Computed values

When the gas-to-solid reaction forming one MoSi₂(s) from MoBr₄(g) and 4 SiH₂I₂(g), with 2 SiBr₂(g) and 8 HI(g) as by-products is calculated with ωB97M(2) with measured sublimation enthalpies and rev-vdW-DF2's formation energy of the solid (remark: the same calculation in ωB97M-V missed its lab check), the reaction enthalpy at 298 K is 3.48 eV.